DFT results

crystal & space group & case & theory & remark & result \\
\hline
Au$_2$SrSiSSe$_3$ & P1 & - & AM05 & - & m$_e$* 0.25 m_0 \\
Al$_2$NP & P3m1 & - & DFT-PBEsol & - & incompressibility 117 GPa \\
In$_2$CdBa$_2$O$_6$ & C2/m & - & BEEF-vdW & - & calculated E$_g$ (direct) 1.035 eV \\
Ag2Al2Se3S & C2 & - & MS2 & - & enthalpy of formation -0.68 eV atom⁻¹ \\
Cu$_2$AuZr & Pmm2 & - & PET-MAD-S 1.6 (machine-learned potential) & doubtful: it relaxed to a cell whose proportions differ from the given one's by over 8% & G$_H$ 30.00 GPa; E$_{Hill}$ 83.24 GPa; Poisson's ratio ν$_H$ in the Hill approximation 0.387; longitudinal sound velocity v$_l$ (polycrystalline) 3.867 km s⁻¹; polycrystalline shear wave velocity 1.658 km s⁻¹; Debye temperature Θ$_D$ from the average sound velocity 222.3 K \\
CaAg3Si2 & P6/mmm & on the lattice of CaAg3Ga2 & DFT-PBEsol & - & average DOS within approximately ±0.2 eV of the Fermi level 0.458 states/eV per atom; direction-averaged ω$_p$ 5.548 eV; free-carrier plasma energy in the ab plane 5.515 eV; ω$_p$ ∥ c 5.614 eV; orientation-averaged ρλ product 12.23 10⁻¹⁶ Ω m²; basal-plane resistivity scaling figure of merit (ρ$_{0λ}$) 11.55 10⁻¹⁶ Ω m² \\
Sn$_2$Ir$_2$Cd & P$\bar{3}$m1 & +3% biaxial strain in the (0001) plane & HISS & without LO-TO splitting & highest Γ-point phonon frequency 218 cm-1 \\
GaYO$_2$Se & P4mm & - & DFT-r2SCAN & - & m$_e$* 0.23 m_0 \\
Co$_2$RuNb & P4/mmm & +1.5% shear strain between [001] and [110] & PET-MAD-S 1.6 (machine-learned potential) & - & strain energy 1.456 meV per atom; shear stress component 2.490 GPa \\
Sn$_2$Ge$_3$Se$_2$TeS$_2$ & Cm & - & DFT-r2SCAN & - & atomic volume 25.6 Å^3/atom \\
Ni$_2$Co$_3$Fe & P2/m & - & DFT (LDA) & - & magnetic moment 1.40 μB per atom \\
Cu$_3$V & Pm$\bar{3}$m & - & HSE12 & - & lowest ω$_{opt}$(Γ) (< 0 if imaginary) 149.0 cm-1 \\
Mg3CdTeS3 & R3m & - & vdW-DF3-opt2 & - & m$_e$* 0.23 m_0 \\
SnCdPb$_2$Se$_4$ & R3m & -0.8% uniaxial strain along [0001] & DFT-HSE06 & - & calculated band gap E$_g$ 0.63 eV \\
GaAgGeSe$_4$ & I$\bar{4}$ & -1.2% uniaxial strain along [100] & DFT-r2SCAN & - & static dielectric constant 10.3 \\
Al$_3$NiCoRu & P4mm & +2% biaxial strain in the (110) plane & DFT-r2SCAN & without LO-TO splitting & highest Γ-point phonon frequency 382 cm-1 \\